Calculated properties

Within optB88-vdW//r2SCAN+rVV10, Si2H6 adsorbed on dimerized Si(100)-(2×1) surface saturated with one Cl atom per dimer atom (1.18 nm² periodic slab model) (remark: not checked against measurements; a lower, reacted state exists) is found to have an energy change on adsorption of the intact molecule (negative if bound) of -0.33 eV. Within PBEsol on rescaled r2SCAN geometries, a freestanding 2.95 nm thick membrane with (110) surface orientation, made of RuAl (space group Pm3̄m) (14 monolayers, 300 K, transport along [11̄0]) (remark: not checked against measurements; functionals differ widely on its moments) is found to have a ballistic electrical conductance per unit width with a rigid -0.2 eV shift of the Fermi level of 39.2 G₀/nm, a ballistic electrical conductance per unit width with a rigid -0.1 eV shift of the Fermi level of 37.5 G₀/nm, a ballistic electrical conductance per unit width with a rigid +0.1 eV shift of the Fermi level of 32.5 G₀/nm and a ballistic electrical conductance per unit width with a rigid +0.2 eV shift of the Fermi level of 28.7 G₀/nm. the gas-phase dissociation SiHF → SiF + H was studied in r2SCAN-D4//ωB97X-D3(BJ) (remark: not checked against measurements), where its 0 K bond dissociation energy equals 3.01 eV. A vacant Ni site (Va_Ni) in Ni₃Si (space group Pm3̄m) was studied in LAK + defect scattering theory (remark: not checked against measurements), where its dρ_0/dc (c → 0) equals 23.7 μΩ cm per at.%.